DFT results

ionization equilibrium [Ir(OH)4(H2O)2]⁻ ⇌ H⁺ + [Ir(OH)5(H2O)]²⁻ in water
functional: ωB97M-V/SMD//B3LYP-D4 with 12 explicit outer waters plus a DLPNO-CCSD(T) correction found without them
remark: the same calculation in ωB97M-V/SMD missed its lab check; the method's mean absolute error on like measurements is 1.9 log units
ionisation constant pKa at 25 °C: 11.8

aqueous [Cu(C7H3NO4)(H2O)]⁻, distorted T-shaped, singlet, ligand bound by 1 carboxyl O and 1 ring N; ligand, in any protonation state: dipicolinate
functional: B3LYP-D4/C-PCM with no outer waters
maximum harmonic vibrational wavenumber: 3796 cm^-1